(111) Th3Ce surface (Pm-3m, no. 221); PBE; surface energy: 1.05 J/m2
(10-13) 2H-CdI2 surface; r2SCAN+D4; surface energy: 0.17 J/m2
La2NiSb (Pnma), (001) surface; r2SCAN+rVV10; surface energy: 1.01 J/m2
(11-20) OsTh2 surface (P6/mmm, no. 191), terminated at a different atomic plane; r2SCAN+rVV10; surface energy: 1.19 J/m2
(110) SnLa2Sb3 surface (P-4m2, no. 115); r2SCAN+rVV10; surface energy: 0.67 J/m2
(100) HfSiO4 surface (I41/amd, no. 141); r2SCAN; surface energy: 1.16 J/m2
(100) GaIrHo surface (Pnma, no. 62); r2SCAN; surface energy: 1.47 J/m2
Ba2CdB6O12 (R-3), (01-15) surface; r2SCAN+rVV10; surface energy: 0.57 J/m2
(001) Co2YB2 surface (I4/mmm, no. 139), another termination, nonmagnetic calculation; r2SCAN; surface energy: 2.11 J/m2
BaIr2P2 (I4/mmm), (001) surface; r2SCAN+rVV10; surface energy: 0.87 J/m2
(10-17) rhombohedral BiI3 surface (R-3, no. 148); optB86b-vdW; surface energy: 0.22 J/m2
(10-1) PdMg3Ge4O12 surface (P1, no. 1); r2SCAN; surface energy: 1.30 J/m2
LaPdGe2 (Cmcm), (111) surface; r2SCAN; surface energy: 1.07 J/m2
(0001) InSc2TlS4 surface (R-3m, no. 166); r2SCAN+rVV10; surface energy: 0.17 J/m2
(100) Pt2BaRaP2 surface (P21, no. 4); r2SCAN; surface energy: 0.56 J/m2
RbTa2Se4 (P-6m2), (0001) surface; PBE; surface energy: 0.24 J/m2